DFT results

We ran PBEsol on monoclinic Ga5InN6 [Cm] and found that its calculated bandgap energy is 1.2 eV.
We ran PBE+D3 on hexagonal Ca3Ag3P2Bi [P-6] and found that its calculated bandgap energy is 0.0 eV.
When trigonal PtOTe [P3m1] is calculated with LDA, the calculated bandgap energy is 0.0 eV.
When monoclinic Ge4SSeTe2 [Pm] (-1% biaxial strain parallel to (001)) is calculated with rev-vdW-DF2, the calculated bandgap energy is 0.4 eV.